Simulation summary

| Compound | Symmetry | Case | Method | Remark | Result |
|---|---|---|---|---|---|
| wurtzite GaN | - | substitutional Mn impurity at the Ga site complexed with a substitutional Si impurity at the Ga site, in its lowest form at each charge | hybrid DFT (HSE06) | the pair may not be bound; its two charges lie on unlike sites or axes; not checked against measurements | trap level E_t − E_v (2+/1+) 0.45 eV; rate of change with pressure of E_T − E_V for the (+2/+1) level 5 meV/GPa; pressure coefficient of E_C − ε(+2/+1) 33 meV/GPa |
| anatase TiO2 (I41/amd) with Sb on 1.56% of the Ti sites (4.6×10²⁰ cm⁻³) | - | periodic array of neutral dopants, at the undoped r2SCAN lattice, no spin-orbit coupling | DFT (r2SCAN) | the same calculation in HSE06 missed its lab check | calculated change in E_g on adding as many electrons to the undoped host in jellium 0.021 eV; electron optical effective mass (undoped host, same electron concentration, jellium background) 0.773 mₑ; unscreened ħω_p (undoped host, same electron count, jellium background) 0.903 eV |
| a-Al2O3 on monolayer WSe2 | - | O atom (bonded to 1 H at 0.97 Å and 2 Al at 1.78 to 2.04 Å; 0.0 Å from the defect's centre; 1.7 Å into the amorphous Al2O3 from the interface) at an O dangling bond (backed by one Al) (charge -1; 1.7 Å into the amorphous Al2O3 from the interface) in a stack | r2SCAN ΔSCF on HSE06+D3(BJ) geometries | atoms' shifts narrowly missed their lab check; one small model of the interface; includes a wider rearrangement of the stack; a bond of the stack has broken; the defect has rebonded away from its first site | E_B − ⟨E_B⟩ for O 1s (average taken inside the amorphous Al2O3 without the defect) 0.02 eV |
| amorphous InGaZnO4 | - | reaction Ga-O + HBr → Ga-Br + H-O of one molecule with one Ga-O bond, at one 1.89 Å bond picked as typical, with the attacked Ga bonded to 5 O, and the leaving O to 2 Ga, 1 Zn and 1 In at angles of 97°, 99° and 136° to the bond, before the molecule comes | r2SCAN+rVV10 | a learned potential made the glass | Bader charge on Ga at the site of attack 1.92 e; AIM charge on the departing oxygen atom -1.32 e |
| Al-terminated NiAl(100) slab with adsorbed cyclo[C(CHCH2)CCCHCH] | - | - | rev-vdW-DF2 | this method missed its lab check | formation energy w.r.t. CH4(g) + H2(g) 6.37 eV |
| aqueous cleavage of the Si-O bond of Si(OH)3-OSO2OH (a cluster model of SiO2 in sulfuric acid) by HO2⁻ (keeping its O-O bond) | - | 3 further explicit waters, etchant at 1 mol/L, associative path | B3LYP-D4/C-PCM | this method missed its lab check | free energy difference at 25 °C between the two points that fix the ωB97M-V barrier (upper minus lower) 57.9 kJ mol⁻¹ |
| Si3N4/Al0.25Ga0.75N (polar faces) | - | N atom (bonded to 2 Si at 1.76 to 1.77 Å and 1 Ga at 1.98 Å; 2.6 Å from the defect's centre; 1.1 Å into the amorphous Si3N4 from the interface at the metal face (0001) of Al0.25Ga0.75N) at an N dangling bond (backed by two Si and one Al) (charge 0; spin moment 1 μB; 1.1 Å into the amorphous Si3N4 from the interface at the metal face (0001) of Al0.25Ga0.75N) in a stack | hybrid DFT (HSE06) | one small model of the interface; the carrier is trapped on other atoms nearby | N IAO charge (ground state) -0.77 e |
| SiH2I2 adsorbed on Si-terminated C54-TiSi2(111) precovered with 10.3 Cl per nm² | - | 1.36 nm² cell | rev-vdW-DF2 | this method missed its lab check on clean surfaces; the surface itself rearranges; the layer rearranges into a lower form than its reference; the layer has a lower arrangement that the search missed; may include a further rebuilding of the surface | adsorption energy E_ads (negative = bound) -0.52 eV |
| monoclinic HfO2 | - | substitutional Ca impurity at the Hf site complexed with interstitial H, in its lowest form at each charge | hybrid DFT (HSE06) | the pair may not be bound; not checked against measurements | (-1/-3) charge transition level above the VBM at -1.5% hydrostatic volume change 4.655 eV; (-1/-3) charge transition level above the VBM at +1.5% hydrostatic volume change 4.572 eV; thermodynamic transition level ε(-1/-3) relative to the valence band maximum under +2% biaxial strain in the (001) plane 4.526 eV; (-1/-3) charge transition level above the VBM at -1% strain under uniaxial stress along [100] 4.639 eV; (-1/-3) charge transition level above the VBM at +1% strain under uniaxial stress along [100] 4.566 eV |
| cubic BaF2 | No. 225 | fluorite-type structure, in shear on (001) along [100], other stresses relaxed | DFT (r2SCAN) | not checked against measurements; approximate; only a few wavevectors were tested | ideal strength (true stress, limited by phonon instability) 7.05 GPa; engineering shear strain γ at first instability 29.3 % |
| amorphous indium gallium oxide with an atomic In:Ga ratio of 1:2 | - | O atom (of a hydroxyl; neighbours Ga at 1.85 Å (which has 4 O), In at 2.15 Å (6 O); H at 0.974 Å; 0.97 Å from the defect) at interstitial H (charge +1; as a hydroxyl; nearest metals Ga at 2.4 Å, In at 2.6 Å, In at 2.7 Å, In at 3.0 Å and Ga at 3.1 Å) | r2SCAN with half a core hole | such values missed their lab check; a learned potential made the glass | O K-edge XANES onset shift (same atom, with defect minus without) 2.34 eV; O K-edge absorption centroid shift relative to the same atom without the defect 1.71 eV |
| dimerized Ge(100)-(2×1) with one terminal Ge-H bond per dimer atom | - | etch step (*Ge)GeBr3 → *GeBr + GeBr2(g) (GeBr2 leaving; once the site has reacted with 2 HBr), 1.28 nm² cell | rev-vdW-DF2//r2SCAN+rVV10 | r2SCAN+rVV10 missed its lab check on desorption; may include the relief of strain in an etched pit | energy of reaction to form the isolated products 0.88 eV |
| zinc-blende GaSb | - | substitutional Ni impurity at the Ga site, net spin 2 μB at charge -1 and 1 μB at charge -2 | DFT (r2SCAN) | one charge would lose its carrier to a band; such barriers missed their lab check, and real ones can be far lower | activation barrier for capture of an electron at charge -1, Marcus model 0.13 eV; Marcus activation energy for hole capture by the defect in charge state -2 0.61 eV |
| an NbOI2-type monolayer of TiOI2 | - | relaxed from a polar start | DFT (r2SCAN) | not checked against measurements | lattice constant along the metal-oxygen chain axis 3.837 Å; halogen-bridged lattice constant 7.868 Å; distance between the top and bottom atomic planes 3.98 Å; metal dimerization, long minus short metal-metal distance across the halogen bridges 0.000 Å; in-plane dipole moment per unit area (2D polarization) 196 pC/m; effective charge per metal atom averaged over the polar displacement 8.3 e |
| Cl on O's site in amorphous In-Zn oxide (In:Zn = 1:2) | - | mean over sites | DFT (r2SCAN) | a learned potential made the glass; not checked against measurements; the sites that gave a value needn't be typical; some of the neutral vacancies are shallow in r2SCAN, and may ionise in a larger cell | Fermi level, counted upwards from the conduction band minimum, at which the ion takes two electrons and parts into a neutral O vacancy and a distant ion (charge +1) 0.74 eV |
| additional I atom adsorbed on the Al-terminated (100) surface of RuAl carrying 5.6 preadsorbed I per nm² | - | 1.07 nm² cell | optB88-vdW//rev-vdW-DF2 | the same calculation in rev-vdW-DF2 missed its lab check on clean surfaces | adsorption energy E_ads (negative = bound) -2.46 eV; weakening of adsorption relative to the clean surface (positive if weaker) 0.69 eV |
| thermal ALD of Mo5Si3 on Si-terminated Mo5Si3(110) from Mo(C6H6)2, then SiH3N(CH3)2 | - | doses: 10 Pa for 2 s then 100 Pa for 10 s, with 5 s purges | a mean-field microkinetic model on rev-vdW-DF2 (worse than guessing on published processes) | this model missed its lab check; the model has no sink for the precursor's carbon, so any that stays limits growth; no growth of Mo5Si3, with solid SiC favoured; that may be false, as this functional puts deposition too far uphill | net growth per cycle (GPC) of Mo at 300 °C 0.00 atoms/nm²; net growth per cycle (GPC) of Si at 300 °C 0.00 atoms/nm²; net growth per cycle (GPC) of Mo at 400 °C 0.0069 atoms/nm²; net growth per cycle (GPC) of Si at 400 °C 0.014 atoms/nm² |
| bare Co(0001) | - | Hf atom (bonded to 4 Br, and to 3 Co of the surface) of intact adsorbed HfBr4, coverage 1.19 per nm² | r2SCAN+rVV10 | - | length of the shortest hafnium–bromine bond 2.62 Å; max. Hf-Br bond distance 2.74 Å; distance from Hf to the nearest surface Co atom 2.29 Å; length of the longest bond from hafnium to surface cobalt 3.15 Å; height above the topmost non-hydrogen atom of the adsorbate-free surface 2.1 Å |
| cubic Y2O3 | - | substitutional Al impurity at the Y site complexed with a vacancy on the O sublattice, charge 0, on the Y site with 6 O at 2.25 to 2.33 Å | DFT (r2SCAN) | such values missed their lab check | O 1s E_B(defective) − E_B(pristine) in the initial-state picture for an atom 3.6 Å from the defect centre 0.11 eV; O 1s E_B(defective) − E_B(pristine) in the initial-state picture for an atom 4.6 Å from the defect centre -0.05 eV; O 1s E_B(defective) − E_B(pristine) in the initial-state picture for an atom 4.7 Å from the defect centre 0.02 eV |
| I-adsorbed Ru(10-10) (θ = 4.4 I/nm², initially adsorbate-free surface) | - | 0.92 nm² cell | RPBE//r2SCAN+rVV10 | r2SCAN+rVV10 missed its lab check on level shifts; r2SCAN+rVV10's magnetism here may be an artefact | Φ 4.53 eV; work function change relative to the unmodified surface -0.04 eV |
| 4-layer GaS with AbbA CaaC AbbA BccB stacking | - | sites lettered from the bottom, anions in capitals | DFT-LDA | not checked against measurements | distance between neighboring atomic planes at the interface of layers 1 and 2 from the bottom 3.016 Å; distance between neighboring atomic planes at the interface of layers 2 and 3 from the bottom 3.013 Å; distance between neighboring atomic planes at the interface of layers 3 and 4 from the bottom 3.016 Å |
| bilayer of GaSe-type Ga2SSe (Se-Ga-Ga-S from the bottom) on ZrS2 in AbC BccB stacking | - | sites lettered from the bottom, anions in capitals, strained to a common lattice | HSE06 on r2SCAN+rVV10 geometries | not checked against measurements | calculated energy gap 1.27 eV |
| polar orthorhombic (Pca21) ZrO2 with Y on 12.5% of the cation sites and compensating vacancies on 3.12% of the O sites | - | clamped to the polar phase's (001) plane at -2% biaxial strain, in its own lowest orientation, one quasi-random Zr28Y4O62 cell | HSE06 on r2SCAN+rVV10 geometries | not checked against measurements; a more distorted form of the stress-free polar phase is lower | energy referenced to the polar Pca21 film -22.5 meV per formula unit |
| VSi2 | P6222 | cleavage on the (10-11) plane, C40 structure, a corrugated cut whose sides interlock by 0.03 Å, with Si outermost on both sides | DFT (r2SCAN) | this cut was chosen for its relaxed work, and a flat one may break fewer bonds | surface broken bond density D_b 59.3 per nm² |
| hexagonal TaSi2 | No. 180 | Cr diffusion by exchange with a vacancy, on Ta's site, paired with a vacancy of Ta | RPBE on r2SCAN geometries | not checked against measurements; an upper bound; a lower path may be missing; activation energies built on it missed their lab check | diffusion barrier along [010] 5.43 eV; upper bound on the migration barrier for three-dimensional diffusion 5.43 eV; peak energy of the highest impurity–vacancy exchange step, measured from the most strongly bound impurity–vacancy pair 5.43 eV |
| Ni adatom on bare TiC(100) | - | - | r2SCAN+rVV10 | this method missed its lab check on metal adatoms | adsorption energy referenced to the isolated gas-phase atom (negative if bound) -3.224 eV |
| Cl⁻ formation from gaseous ScCl2(NiPr2) by electron-induced ion-pair dissociation, leaving a rearranged ScCl(NiPr2)⁺ fragment | - | - | PBE0-D3(BJ)//ωB97X-D3(BJ) | not checked against measurements | 0 K thermochemical threshold energy 7.37 eV |
| T-phase (P4mm) PbTiO3 (001) layer between two grounded Au (001) contacts | - | 16 cation planes thick, ending in TiO2 below and PbO above, fcc Au strained to fit the film, abrupt single-domain model, polarized toward the top interface, reached by spontaneous reversal from the opposite polarity | PBEsol on r2SCAN+rVV10 geometries | the same calculation in HSE06 missed its lab check; the electrode is strained by up to 5.7% | electron barrier Φ_e at the interface with negative bound polarization charge 1.00 eV; n-type Schottky barrier with polarisation pointing towards the interface 0.35 eV; p-type Schottky barrier with polarisation pointing away from the interface 0.65 eV; hole barrier height for polarization directed toward the interface 1.29 eV |
| monoclinic ZrO2 | - | substitutional Pd impurity at the Zr site, charge -3, spin 1/2, about C1 symmetry, nucleus: O with 3 Zr at 2.06 to 2.20 Å and 1 Pd at 2.12 Å, 2.12 Å from the atom with the most spin | hybrid DFT (HSE06) | - | smallest-magnitude principal value of the ¹⁷O hyperfine tensor -29.1 MHz; ¹⁷O A-tensor eigenvalue of intermediate magnitude -29.5 MHz; largest-magnitude principal value of the ¹⁷O hyperfine tensor -46.5 MHz; core correction A_1c to the ¹⁷O Fermi-contact hyperfine coupling 3.75 MHz |
| β-Ga2O3 | C2/m | Fe on Ga's site next to Mg on Ga's site, charge -1, spin 5/2, on the Ga site with 6 O at a mean 2.00 Å and the Ga site with 6 O at a mean 2.00 Å, about C1 symmetry, nucleus: Mg with 6 O at 2.00 to 2.14 Å, part of the defect, 3.01 Å from the atom with the most spin | PBEsol on HSE06 geometries | - | ²⁵Mg nuclear quadrupole coupling constant 3.89 MHz; site spin magnetisation (Voronoi-cell integration) 0.004 electrons |
| the aqueous cleavage of the Ti-N bond of TiF3-NH2 (a cluster model of the oxidised surface of a nitride of Ti) by H2O2 (keeping its O-O bond) | - | 3 further explicit waters, etchant at 1 mol/L, a path on which the metal first binds the new group | ωB97M-V/SMD//B3LYP-D4 | this method missed its lab check; the metal has fewer neighbors than in many solids, so may react far more easily than its film; the metal may hold too few waters; ωB97M-V's barriers on metals are below measured ones | ΔG‡ at 25 °C (maximum rise in G from the reactants or any prior minimum) 44.3 kJ mol⁻¹; log10 of the reaction rate per bond in 1/s from the Eyring equation at 25 °C with 1 M etchant 5.0 |
| amorphous indium gallium zinc oxide with an atomic ratio of In:Ga:Zn = 5:1:6 | - | Zn atom (neighbours O at 1.95, 1.97 and 2.04 Å; H at 1.61 Å; nearest metal Zn at 2.80 Å; 1.61 Å from the defect) at an O vacancy holding two H (charge 0; as two H on metals; the missing O was bonded to 1 In and 2 Zn; nearest metals Zn at 1.9 Å, In at 2.1 Å, Zn at 2.1 Å, Zn at 2.8 Å and Zn at 3.0 Å) | LAK on r2SCAN geometries | such values missed their lab check; a learned potential made the glass; includes a lasting rearrangement of the glass; the sign means little, as η is near 1 | ⁶⁷Zn quadrupole coupling C_Q (eQV_zz/h) -15.8 MHz; EFG asymmetry parameter η 0.95 |